Calculated properties

1. amorphous 2:3:1 indium-gallium-zinc oxide, Ga atom (bonded to 5 O; 2.68 Å from the defect) at interstitial H (charge -1; as a hydroxyl; nearest metals Zn at 2.4 Å, In at 2.5 Å, In at 2.5 Å, Ga at 2.7 Å and Ga at 2.7 Å): r2SCAN meta-GGA (remark: not checked against measurements; a learned potential made the glass; metals trap two of the electrons, and in HSE06 such forms are almost never as stable as charge +1; without the cell's charged background, about 0.2 eV higher per unit of positive charge; with the core hole its sign may differ) initial-state Ga 1s binding-energy shift (relative to its element's mean in the defect-free film) 0.60 eV, initial-state Ga 1s binding-energy shift (relative to the same atom without the defect) 0.19 eV
2. amorphous GaZnO_x (Ga/Zn = 1/2), Ga atom (bonded to 4 O; 3.98 Å from the defect) at an O vacancy (charge +2; the missing O was bonded to 1 Ga and 2 Zn; nearest metals Zn at 1.7 Å, Ga at 2.6 Å, Zn at 3.1 Å, Zn at 3.2 Å and Ga at 3.3 Å): r2SCAN meta-GGA (remark: not checked against measurements; a learned potential made the glass; without the cell's charged background, about 0.2 eV higher per unit of positive charge; with the core hole its sign may differ) initial-state Ga 1s binding-energy shift (relative to its element's mean in the defect-free film) -0.43 eV, initial-state Ga 1s binding-energy shift (relative to the same atom without the defect) -0.12 eV